First-principles data

Ni4Pr3Ge4 (Immm); r²SCAN; resistivity at 300 K with current parallel to a: 48 uOhm cm; ρ_b(300 K): 50 uOhm cm; c-axis resistivity at 300 K: 71 uOhm cm
Rh2KAs2 (I4/mmm); r²SCAN; resistivity at 300 K with current parallel to a: 17 uOhm cm; c-axis resistivity at 300 K: 140 uOhm cm